| compound | system | theory | remark | result |
|---|---|---|---|---|
| the sublimation Ti2(C11H17)2F6(s) → Ti2(C11H17)2F6(g) (C11H17 has SMILES CCc1c(C)c(C)[c-](C)c1C) | molecular crystal, space group P21/c, 8 formula units per primitive cell | r2SCAN+rVV10//rev-vdW-DF2 | the same calculation in rev-vdW-DF2 missed its lab check on differences between like compounds | energy of sublimation in the static-lattice approximation 165.6 kJ mol⁻¹; heat of sublimation at 298 K (approximated as static energy − 2RT) 160.6 kJ mol⁻¹ |
| sublimation 1/2 Y2(OtBu)2(C5H5)4(s) → YC14H19O(g) | hypothetical P21/c molecular crystal with 2 formula units in the primitive cell, packing taken from the Er analog | r2SCAN-D4//rev-vdW-DF2 | the same calculation in rev-vdW-DF2 missed its lab check on differences between like compounds | energy of sublimation in the static-lattice approximation 172.4 kJ mol⁻¹; heat of sublimation at 298 K 163.4 kJ mol⁻¹ |
| sublimation Ga2(C7H16NO)2(tBu)4(s) → Ga2(C7H16NO)2(tBu)4(g) (C7H16NO has SMILES CC(C)(C)NCCC[O-]) | molecular crystal, C2/c, Z = 4 (primitive cell), ordered model of the disordered structure | r2SCAN-D4//rev-vdW-DF2 | the same calculation in rev-vdW-DF2 missed its lab check on differences between like compounds | energy of sublimation in the static-lattice approximation 160.1 kJ mol⁻¹; heat of sublimation at 298 K (approximated as static energy − 2RT) 155.2 kJ mol⁻¹; D4 dispersion contribution to the static sublimation energy 111.2 kJ mol⁻¹ |
| solid C9H19BN2 (SMILES [BH3-]c1n(C(C)C)cc[n+]1C(C)C) | P21/c molecular crystal with 4 formula units in the primitive unit cell | PBE0-D4//rev-vdW-DF2 | the same calculation in rev-vdW-DF2 missed its lab check on differences between like compounds | energy of sublimation in the static-lattice approximation 103.4 kJ mol⁻¹; heat of sublimation at 298 K 97.1 kJ mol⁻¹; D4 dispersion contribution to the static sublimation energy 80.1 kJ mol⁻¹ |
| solid Fe(C10H16NO2)(hmds) (C10H16NO2 has SMILES CC([O-])=CC(C)=NCC1CCCO1) | P21/c molecular crystal with 4 formula units in the primitive unit cell | r2SCAN-D4//rev-vdW-DF2 | the same calculation in rev-vdW-DF2 missed its lab check on differences between like compounds | energy of sublimation in the static-lattice approximation 132.0 kJ mol⁻¹; heat of sublimation at 298 K (approximated as static energy − 2RT) 127.0 kJ mol⁻¹; D4 dispersion contribution to the static sublimation energy 85.3 kJ mol⁻¹ |
| solid Ti(C3H9SSi)2(C5H5)2 (C3H9SSi has SMILES C[Si](C)(C)[S-]) | P21/c molecular crystal with 8 formula units in the primitive unit cell | rev-vdW-DF2 | this method missed its lab check on differences between like compounds; this functional's sublimation energies depend on the pseudopotentials | energy of sublimation in the static-lattice approximation 140.9 kJ mol⁻¹; heat of sublimation at 298 K (approximated as static energy − 2RT) 135.9 kJ mol⁻¹; negative of the intermolecular lattice energy 145.8 kJ mol⁻¹; negative of the intramolecular strain energy in the crystal -4.9 kJ mol⁻¹ |
| the sublimation In2(CH2SiMe3)4(dmae)2(s) → In2(CH2SiMe3)4(dmae)2(g) (CH2SiMe3 has SMILES C[Si](C)(C)[CH2-]) | molecular crystal, space group C2/c, 2 formula units per primitive cell | rev-vdW-DF2 | this method missed its lab check on differences between like compounds; this functional's sublimation energies depend on the pseudopotentials | energy of sublimation in the static-lattice approximation 167.6 kJ mol⁻¹; heat of sublimation at 298 K (approximated as static energy − 2RT) 162.6 kJ mol⁻¹; negative of the intermolecular lattice energy 174.8 kJ mol⁻¹; negative of the intramolecular strain energy in the crystal -7.3 kJ mol⁻¹ |
| solid Co(C17H23)2 (C17H23 has SMILES CC(C)(C)c1c[c-](C(C)(C)C)c2ccccc12) | P21/c molecular crystal with 4 formula units in the primitive unit cell | r2SCAN-D4//rev-vdW-DF2 | the same calculation in rev-vdW-DF2 missed its lab check on differences between like compounds | energy of sublimation in the static-lattice approximation 138.0 kJ mol⁻¹; heat of sublimation at 298 K (approximated as static energy − 2RT) 133.0 kJ mol⁻¹; D4 dispersion contribution to the static sublimation energy 102.4 kJ mol⁻¹ |
| sublimation 1/3 Al3(C5Me5)3H6(s) → AlC10H17(g) | molecular crystal (Pna21, 4 f.u. per primitive cell) | PBE0-D4//rev-vdW-DF2 | the same calculation in rev-vdW-DF2 missed its lab check on differences between like compounds | energy of sublimation in the static-lattice approximation 113.9 kJ mol⁻¹; heat of sublimation at 298 K (approximated as static energy − 2RT) 108.9 kJ mol⁻¹ |
| solid Ta(C5H7N2)5 (C5H7N2 has SMILES Cc1cc(C)[n-]n1) | P21/c molecular crystal with 4 formula units in the primitive unit cell | r2SCAN-D4//rev-vdW-DF2 | the same calculation in rev-vdW-DF2 missed its lab check on differences between like compounds | energy of sublimation in the static-lattice approximation 148.4 kJ mol⁻¹; heat of sublimation at 298 K (approximated as static energy − 2RT) 143.5 kJ mol⁻¹; D4 dispersion contribution to the static sublimation energy 101.0 kJ mol⁻¹ |
| sublimation 1/2 Ti2(C8H14NO2)2(OiPr)6(s) → TiC17H35NO5(g) (C8H14NO2 has SMILES COCCN=C(C)C=C(C)[O-]) | 1-formula-unit primitive cell of a hypothetical P-1 molecular crystal, packed as in the analogous Zr compound | rev-vdW-DF2 | this method missed its lab check on differences between like compounds; this functional's sublimation energies depend on the pseudopotentials | energy of sublimation in the static-lattice approximation 137.8 kJ mol⁻¹; heat of sublimation at 298 K 132.9 kJ mol⁻¹ |
| solid Fe(C13H9)(C5H5) (C13H9 has SMILES c1ccc2c(c1)cc1cccc[c-]12) | molecular crystal, space group Cmc21, 2 formula units per primitive cell | r2SCAN-D4//rev-vdW-DF2 | the same calculation in rev-vdW-DF2 missed its lab check on differences between like compounds | energy of sublimation in the static-lattice approximation 103.4 kJ mol⁻¹; heat of sublimation at 298 K 97.6 kJ mol⁻¹; D4 dispersion contribution to the static sublimation energy 67.8 kJ mol⁻¹ |